Simulation summary

Compound; Space group; Theory; Result
TiSnBi; Fddd; r2SCAN meta-GGA; "electric field gradient Vzz at Ti -4.17 ×10²¹ V/m²; Ti quadrupolar asymmetry parameter ηQ 0.46; modulus of the titanium nuclear quadrupole coupling e²Qq/h 24.9 MHz; highest Ti NQR frequency 5.23 MHz; electric field gradient Vzz at Sn -31.8 ×10²¹ V/m²; Sn quadrupolar asymmetry parameter ηQ 0.42"
C20H24CdCl2N8; P-1; r2SCAN+rVV10; "electric field gradient Vzz at Cd 6.27 ×10²¹ V/m²; Cd quadrupolar asymmetry parameter ηQ 0.87; electric field gradient Vzz at Cl 4.86 ×10²¹ V/m²; Cl quadrupolar asymmetry parameter ηQ 0.06; modulus of the chlorine nuclear quadrupole coupling e²Qq/h 9.61 MHz; highest Cl NQR frequency 4.81 MHz"
Sr6YGa(BO3)6; R-3; r2SCAN meta-GGA; "electric field gradient Vzz at Sr -5.39 ×10²¹ V/m²; Sr quadrupolar asymmetry parameter ηQ 0.68; modulus of the strontium nuclear quadrupole coupling e²Qq/h 39.7 MHz; highest Sr NQR frequency 6.37 MHz; electric field gradient Vzz at Y -4.04 ×10²¹ V/m²; Y quadrupolar asymmetry parameter ηQ 0.00"
RbInVBr6; P-31c; r2SCAN+U+rVV10; "electric field gradient Vzz at Br -21.0 ×10²¹ V/m²; Br quadrupolar asymmetry parameter ηQ 0.92; modulus of the bromine nuclear quadrupole coupling e²Qq/h 156 MHz; highest Br NQR frequency 88.5 MHz"